Calculated properties

Task: estimate the DFT (r2SCAN) result for Na2Am(CO3)(PO4) (P21/m).
Answer: energy above hull 36 meV/atom, cohesive energy 5.35 eV/atom, density 4.36 g/cm³ and formation energy with spin-orbit coupling -2.405 eV/atom

Q: What does r²SCAN+rVV10 shifted to the HSE06 gap give for MgSbS2Cl (C2/m)?
A: The refractive index at 589 nm (at 35° from c) is 2.45, the refractive index at 589 nm (at 35° from a) is 2.86 and the refractive index at 589 nm (along b) is 2.90.

Q: What does DFT (r2SCAN) give for monoclinic Mn2Fe3 (C2/c, no. 15)?
A: The magnetisation is 2.78 T and the spin polarisation at Fermi level is -47 %.

Task: estimate the DFT (r2SCAN) result for tetragonal ordered Sr0.75Ca0.25Zn (P4/mmm, no. 123).
Answer: mean Bader charge (Sr) 1.23 e, mean Bader charge (Ca) 1.29 e and mean Bader charge (Zn) -1.24 e

Q: What does DFT (r2SCAN) give for tetragonal YNi2GaSi (P4/nmm, no. 129)?
A: The bulk modulus is 137 GPa.

Q: What does r²SCAN+rVV10 give for Ba4SnAs4 (P42/nmc)?
A: The nearest neighbours (Sn–As) is 2.63 Å and the nearest neighbours (Ba–As) is 3.31 Å.

Q: What does r²SCAN + spin-orbit coupling give for tetragonal ordered Mg0.9375Zn0.0625O (P4/mmm, no. 123)?
A: The r2SCAN gap with the coupling is 5.03 eV.

Q: What does r²SCAN+U give for sanguite (KCuCl3) (P21/c)?
A: The nearest neighbours (Cu–Cl) is 2.26 Å and the nearest neighbours (K–Cl) is 3.10 Å.

Task: estimate the hybrid DFT (HSE06) result for EuSn2O2(OH)2 (P21).
Answer: calculated band gap 0.5 eV

Task: estimate the DFT (r2SCAN) result for CrNi2Ir2 (Immm).
Answer: largest spin moment within a sphere 2.20 μB

Q: What does hybrid DFT (HSE06) give for monoclinic TlBSe3 (Cc, no. 9)?
A: The calculated least direct gap is 2.19 eV, the calculated band gap with spin-orbit coupling is 1.57 eV and the calculated least direct gap with spin-orbit coupling is 2.06 eV.

Task: estimate the DFT (r2SCAN) result for rhombohedral La3Ni2Ga7 (R-3m, no. 166).
Answer: permittivity at 633 nm (ε1) 0.17 and permittivity at 633 nm (ε2) 28

Q: What does hybrid DFT (HSE06) give for monoclinic Pa2SCl8 (C2/m, no. 12)?
A: The calculated band gap is 2.7 eV.

Task: estimate the r²SCAN+rVV10 result for tetragonal Cs3Ag2Br7 (I4/mmm, no. 139).
Answer: permittivity at 633 nm (ε1) 0.40 and permittivity at 633 nm (ε2) 1.2

Task: estimate the DFT (r2SCAN) result for tetragonal Ru2AlSi (P4/mmm, no. 123).
Answer: electrons per atom (filled shells, Ru 4d) 7.6, band centre from the Fermi level (filled shells, Ru 4d) -2.56 eV, electrons per atom (filled shells, Al 3p) 2.0, band centre from the Fermi level (filled shells, Al 3p) -4.29 eV, electrons per atom (filled shells, Si 3p) 2.6 and band centre from the Fermi level (filled shells, Si 3p) -4.67 eV

Q: What does r²SCAN + spin-orbit coupling give for monoclinic LiSr2Be(B2O5)(BO3) (P21/c, no. 14)?
A: The valence spin splitting is 0.00 meV, the valence spin splitting coefficient α is 0.00 eV Å, the conduction spin splitting is 0.00 meV and the conduction spin splitting coefficient α is 0.00 eV Å.

Task: estimate the DFT (r2SCAN) result for Ti2AgAu (Pmma).
Answer: calculated band gap with spin-orbit coupling 0.00 eV

Q: What does DFT (r2SCAN) give for tetragonal LaY4Cu5 (P4/mmm, no. 123)?
A: The reflectance (450 nm) is 41 %, the reflectance (550 nm) is 39 %, the reflectance (633 nm) is 50 % and the reflectance (650 nm) is 53 %.

Q: What does DFT (r2SCAN) give for monoclinic La3Mg2SbO9 (P21/c, no. 14)?
A: The field gradient Vzz (Sb) is 1.00 ×10²¹ V/m², the field gradient's asymmetry (Sb) is 0.53, the quadrupole coupling size (Sb) is 13.1 MHz and the highest NQR line (Sb) is 3.76 MHz.

Q: What does r²SCAN+rVV10 give for rhombohedral Cs3K2AuBi2 (R-3m, no. 166)?
A: The nearest neighbours (Au–Bi) is 2.75 Å, the nearest neighbours (K–Bi) is 3.64 Å, the nearest neighbours (Cs–Au) is 3.70 Å and the nearest neighbours (Cs–K) is 3.89 Å.

Q: What does r²SCAN+U give for tetragonal Rb2PbCoO4 (I-4, no. 82)?
A: The electrons per atom (filled shells, Co 3d) is 7.1, the band centre from the valence band top (filled shells, Co 3d) is -2.85 eV, the electrons per atom (filled shells, O 2p) is 5.1 and the band centre from the valence band top (filled shells, O 2p) is -2.55 eV.

Task: estimate the DFT (r2SCAN) result for La2Ni4GeSi3 (P-4m2).
Answer: plasma frequency 4.31 eV, rms Fermi velocity 4.21 ×10⁵ m/s, resistivity times mean free path 11.8 ×10⁻¹⁶ Ω m², lowest plasma frequency 2.92 eV, highest plasma frequency 4.86 eV and resistivity times mean free path along best axis 9.45 ×10⁻¹⁶ Ω m²

Q: What does DFT (r2SCAN) give for Y2Pd4CuAs3 (P-4m2)?
A: The field gradient Vzz (Y) is -2.02 ×10²¹ V/m², the field gradient's asymmetry (Y) is 0.50, the field gradient Vzz (Cu) is 1.74 ×10²¹ V/m², the field gradient's asymmetry (Cu) is 0.00, the quadrupole coupling size (Cu) is 9.27 MHz and the highest NQR line (Cu) is 4.63 MHz.

Task: estimate the DFT (r2SCAN) result for tetragonal TiCd (P4/nmm, no. 129) (remark: elastically unstable).
Answer: density 7.08 g/cm³

Q: What does r²SCAN+rVV10 give for orthorhombic LaBiSe3 (Pnma, no. 62)?
A: The electrons per atom (filled shells, Se 4p) is 4.6 and the band centre from the valence band top (filled shells, Se 4p) is -2.19 eV.

Task: estimate the DFT (r2SCAN) result for monoclinic Ag4HgGe2S7 (Cc, no. 9).
Answer: hole mass (along b) 1.0 m_e, hole mass (at 5° from c) 1.2 m_e and hole mass (at 5° from the normal to the bc plane) 7.6 m_e

Q: What does DFT (r2SCAN) give for hexagonal Ti5Sb (P-62m, no. 189)?
A: The nearest neighbours (Ti–Ti) is 2.80 Å and the nearest neighbours (Ti–Sb) is 2.88 Å.

Q: What does r²SCAN+rVV10 give for monoclinic Na3USn2Te6 (C2/m, no. 12)?
A: The distance to the next valence band of its spin is 0.02 eV.

Task: estimate the DFT (r2SCAN) result for Ag4Zn (Immm).
Answer: electrons per atom (filled shells, Ag 4d) 9.9, band centre from the Fermi level (filled shells, Ag 4d) -4.93 eV, electrons per atom (filled shells, Zn 3d) 10 and band centre from the Fermi level (filled shells, Zn 3d) -7.73 eV

Task: estimate the DFT (r2SCAN) result for monoclinic Pd8Sn2Se (C2/m, no. 12).
Answer: volume 17 Å³ per atom

Task: estimate the r²SCAN+rVV10 result for monoclinic Ba2Sr3Sb4 (P21/c, no. 14).
Answer: field gradient Vzz (Ba) -8.19 ×10²¹ V/m², field gradient's asymmetry (Ba) 0.75, quadrupole coupling size (Ba) 46.8 MHz and highest NQR line (Ba) 25.5 MHz

Task: estimate the r²SCAN+U result for SrCoAs2O7 (P21/c).
Answer: electrons per atom (filled shells, Co 3d) 7.2, band centre from the valence band top (filled shells, Co 3d) -2.40 eV, electrons per atom (filled shells, As 4s) 0.5, band centre from the valence band top (filled shells, As 4s) -9.15 eV, electrons per atom (filled shells, As 4p) 1.2 and band centre from the valence band top (filled shells, As 4p) -5.34 eV